First-principles data

Tb2FeNiSi2 [Pmn2_1] / r2SCAN (remark: 4f moments left out) / largest atomic moment: 2.60 μB / magnetisation: 0.00 T / size of the spin polarisation at Fermi level: 0.00 % / lead of parallel spins over the best other order: -98 meV per magnetic atom
ScCrF5 [P-1] / r2SCAN+U (remark: the magnetic order is undecided) / largest atomic moment: 3.05 μB / magnetisation: 0.44 T / lead of parallel spins over the best other order: 0.0 meV per magnetic atom
Li2RuTaO6 [Pc] / r2SCAN / largest atomic moment: 1.33 μB / magnetisation: 0.00 T / lead of parallel spins over the best other order: -133 meV per magnetic atom
BaHfAg4 [Cmmm] / r2SCAN (remark: the magnetic order is undecided) / largest atomic moment: 0.31 μB / magnetisation: 0.05 T / size of the spin polarisation at Fermi level: 7 % / lead of parallel spins over the best other order: 0.0 meV per magnetic atom
K3OsNb2O6(BO3)2 [Ima2] / HSE06 / largest atomic moment: 1.28 μB / magnetisation: 0.00 T / lead of parallel spins over the best other order: -66 meV per magnetic atom
Ge2MoO6 [Pbcn] / r2SCAN (remark: the magnetic order is undecided) / largest atomic moment: 0.26 μB / magnetisation: 0.00 T / lead of parallel spins over the best other order: -1 meV per magnetic atom
Co6Pd3C [Fmmm] / r2SCAN (remark: the magnetic order is undecided) / largest atomic moment: 2.15 μB / magnetisation: 0.00 T / size of the spin polarisation at Fermi level: 0.00 % / lead of parallel spins over the best other order: -1 meV per magnetic atom
CaCu3SnTc3O12 [R-3] / r2SCAN+U (remark: the magnetic order is undecided) / largest atomic moment: 1.62 μB / magnetisation: 0.00 T / lead of parallel spins over the best other order: -142 meV per magnetic atom
Co2CuGe3 [C2/m] / r2SCAN (remark: the magnetic order is undecided) / largest atomic moment: 0.62 μB / magnetisation: 0.12 T / size of the spin polarisation at Fermi level: 3 % / lead of parallel spins over the best other order: 0.0 meV per magnetic atom
Mn3TiN3 [Pm-3m] / r2SCAN / largest atomic moment: 3.33 μB / magnetisation: 0.52 T / size of the spin polarisation at Fermi level: 34 % / lead of parallel spins over the best other order: -80 meV per magnetic atom
Cu(OH)Br [P21/c] / r2SCAN+rVV10 / largest atomic moment: 0.60 μB / magnetisation: 0.00 T / lead of parallel spins over the best other order: -3 meV per magnetic atom
Sc2NbO5 [Pmmn] / r2SCAN / largest atomic moment: 0.46 μB / magnetisation: 0.00 T
Mn2Pd2B [P4/mmm] / r2SCAN / largest atomic moment: 3.26 μB / magnetisation: 0.00 T / size of the spin polarisation at Fermi level: 0.00 % / lead of parallel spins over the best other order: -19 meV per magnetic atom
Fe2Al5Ge3 [Cm] / r2SCAN / largest atomic moment: 1.83 μB / magnetisation: 0.00 T / size of the spin polarisation at Fermi level: 0.00 %
dimolybdenum pentoxide [Cccm] / r2SCAN+U / largest atomic moment: 1.51 μB / magnetisation: 0.00 T / lead of parallel spins over the best other order: -1 meV per magnetic atom
Bi2Ru2O7 [Fd-3m] / r2SCAN / largest atomic moment: 0.97 μB / magnetisation: 0.00 T / size of the spin polarisation at Fermi level: 0.00 % / lead of parallel spins over the best other order: -78 meV per magnetic atom
Ca2Cu3Mn3Tc8O24 [Pm-3] / HSE06 (remark: the magnetic order is undecided) / largest atomic moment: 4.12 μB / magnetisation: 0.16 T / lead of parallel spins over the best other order: -96 meV per magnetic atom
Cs7KTl4Mn4Br12Cl12 [Cm] / r2SCAN+rVV10 / largest atomic moment: 4.25 μB / magnetisation: 0.00 T / lead of parallel spins over the best other order: -40 meV per magnetic atom
NaCo2N2 [P-3m1] / r2SCAN / largest atomic moment: 1.57 μB / magnetisation: 0.00 T / size of the spin polarisation at Fermi level: 0.00 % / lead of parallel spins over the best other order: -85.1 meV per magnetic atom
CaBiFeO4 [Pca2_1] / r2SCAN+U / largest atomic moment: 3.87 μB / magnetisation: 0.00 T / lead of parallel spins over the best other order: -170 meV per magnetic atom
MgCoS2 [R3m] / r2SCAN+rVV10 / largest atomic moment: 2.33 μB / magnetisation: 0.00 T / lead of parallel spins over the best other order: -87 meV per magnetic atom
MgCr2ZrTe5 [C2/m] / r2SCAN+rVV10 / largest atomic moment: 3.56 μB / magnetisation: 0.33 T / size of the spin polarisation at Fermi level: 54 % / lead of parallel spins over the best other order: 18 meV per magnetic atom
SrCr3Si [Pmma] / r2SCAN / largest atomic moment: 2.90 μB / magnetisation: 0.00 T / size of the spin polarisation at Fermi level: 0.00 %
Li3AlCrO5 [Pna2_1] / r2SCAN+U (remark: the magnetic order is undecided) / largest atomic moment: 1.50 μB / magnetisation: 0.23 T / lead of parallel spins over the best other order: 0.0 meV per magnetic atom
SrNi2C2 [Pm] / r2SCAN / largest atomic moment: 0.83 μB / size of the spin polarisation at Fermi level: 63 %
Fe2Pd3CuAl6 [P4/mmm] / r2SCAN / largest atomic moment: 2.02 μB / magnetisation: 0.00 T / size of the spin polarisation at Fermi level: 0.00 % / lead of parallel spins over the best other order: -106 meV per magnetic atom
Sr3AgOsO6 [R-3c] / r2SCAN / largest atomic moment: 1.35 μB / magnetisation: 0.00 T / lead of parallel spins over the best other order: -26 meV per magnetic atom
FeRe3O12 [P6_3/m] / r2SCAN+U (remark: the magnetic order is undecided) / largest atomic moment: 4.05 μB / magnetisation: 0.18 T / lead of parallel spins over the best other order: 0.0 meV per magnetic atom
In2RuO5 [P-1] / r2SCAN / largest atomic moment: 1.10 μB / magnetisation: 0.00 T / lead of parallel spins over the best other order: -7 meV per magnetic atom
AcMn2Si2 [I4/mmm] / r2SCAN / largest atomic moment: 3.62 μB / magnetisation: 0.00 T / size of the spin polarisation at Fermi level: 0.00 % / lead of parallel spins over the best other order: -139 meV per magnetic atom
TiNb3S6 [P6_322] / r2SCAN / largest atomic moment: 0.77 μB / magnetisation: 0.00 T / size of the spin polarisation at Fermi level: 0.00 % / lead of parallel spins over the best other order: -80.9 meV per magnetic atom
Mn3N4 [P-3m1] / r2SCAN+rVV10 (remark: the magnetic order is undecided) / largest atomic moment: 2.68 μB / magnetisation: 0.48 T / size of the spin polarisation at Fermi level: 7 % / lead of parallel spins over the best other order: -11 meV per magnetic atom